Computed values

| Crystal | Symmetry | Theory | Volume [Å³/atom] |
|---|---|---|---|
| Al5P3As2 | #44 | PET-MAD-S 1.6+D3(BJ) (machine-learned potential) | 21.1 |
| Cu5InP | P4/mmm | vdW-DF2 | 15.8 |
| In2AlGaB2As6 | #1 | r²SCAN | 21.0 |
| Zn-Hg-Sn compound Zn3HgSn8 | #221 | MACE-MPA-0 (machine-learned potential) | 26.8 |